Calculated properties

Crystal, Space group, System, Theory, Remark, Result
MnCr2WO8, Cmmm, -, r2SCAN+U, -, "Pugh's ductility index (B/G) 1.97; longitudinal sound velocity 7.74 km/s; vt 4.26 km/s; average acoustic velocity 4.74 km/s; T_Debye 653 K; κL,min 1.9 W m⁻¹ K⁻¹"
BaCaZn2, P4/mmm, -, r2SCAN meta-GGA, -, unscreened Drude plasma energy 4.53 eV; smallest principal Drude plasma energy ħω_p 4.16 eV; ħω of the lowest plasmon 9.00 eV; quasi-static Q_LSPR (−ε1/ε2) at 633 nm 0.63; solar absorptance αs (opaque) 34 %; light transmittance τv of a 10 nm layer 43 %
Pt12Zn3Ge, P4/mmm, -, r2SCAN meta-GGA, "metallic, and in good metals electrons carry most of the heat", "Pugh's ductility index (B/G) 3.23; longitudinal sound velocity 4.26 km/s; vt 2.00 km/s; average acoustic velocity 2.25 km/s; T_Debye 272 K; κL,min 0.76 W m⁻¹ K⁻¹"
LiAgSrCl₄, "Imma, orthorhombic", -, r2SCAN+rVV10, -, E_f -2.0 eV per atom
BaCaAsCl, "R3m, rhombohedral", -, r2SCAN+rVV10, -, Ca–As nearest-neighbor distance 2.93 Å; Ba–As nearest-neighbor distance 3.17 Å; Ca–Cl nearest-neighbor distance 3.19 Å
(NH4)2Mn(H2P2O7)2·2H2O, P-1, -, r2SCAN+U+rVV10, -, E_f -1.5 eV per atom
La2Co2Te, P63/mmc, -, r2SCAN meta-GGA, -, ρ × λ (worst axis) 87.9 ×10⁻¹⁶ Ω m²; spin polarization of the current -25 %
K₂HgBrCl₃, "R3̄m, rhombohedral", -, r2SCAN+rVV10, -, average Bader volume per K atom 21.2 Å3; average Bader volume per Hg atom 25.5 Å3; average Bader volume per Br atom 44.1 Å3; average Bader volume per Cl atom 37.8 Å3
BaRhSn₂, "Cmcm, orthorhombic", -, r2SCAN meta-GGA, -, unscreened Drude plasma energy 3.99 eV; smallest principal Drude plasma energy ħω_p 2.94 eV; ħω of the lowest plasmon 11.75 eV; solar absorptance αs (opaque) 49 %; light transmittance τv of a 10 nm layer 40 %; spectral width of the hyperbolic regime 0.00 eV
MgIn₄Bi₃, "P1̄, triclinic", -, r2SCAN+rVV10, -, PDOS(EF) of indium 5s orbitals per eV per atom of In 0.13; PDOS(EF) of indium 5p orbitals per eV per atom of In 0.21; PDOS(EF) of bismuth 6s orbitals per eV per atom of Bi 0.034; PDOS(EF) of bismuth 6p orbitals per eV per atom of Bi 0.42
MgGaBO₄, "Cmcm, orthorhombic", -, r2SCAN meta-GGA, -, conduction-band effective mass 0.41 m_0
YPdCuSn, F-43m, 119Sn Mössbauer spectrum, r2SCAN meta-GGA, -, Sn Mössbauer shift δ (w.r.t. CaSnO₃ or SnO₂) 1.52 mm/s; quadrupole splitting (QS) at the Sn site 0.00 mm/s
Sc₃ZrC₂Se₂, "P3m1, trigonal", -, r2SCAN meta-GGA, -, interband imaginary permittivity ε″ at 3 eV 9.7; interband imaginary permittivity ε″ at 5 eV 9.9
BaSO₄ (barium sulphate), "P2₁/c, monoclinic", -, r2SCAN meta-GGA, -, 44 component of the elastic stiffness tensor in Voigt notation 20.9 GPa; 55 component of the elastic stiffness tensor in Voigt notation 16.7 GPa; 66 component of the elastic stiffness tensor in Voigt notation 20.8 GPa; 15 component of the elastic stiffness tensor in Voigt notation -1.5 GPa; 25 component of the elastic stiffness tensor in Voigt notation -0.6 GPa; 35 component of the elastic stiffness tensor in Voigt notation -9.8 GPa
Cu₂MnBr₆, "C2/c, monoclinic", -, r2SCAN+U+rVV10, -, mean atomic volume 25 A^3/atom
Y₅GaSe₄, "I4/m, tetragonal", -, r2SCAN meta-GGA, -, Y–Ga nearest-neighbor distance 2.82 Å; Y–Se nearest-neighbor distance 2.89 Å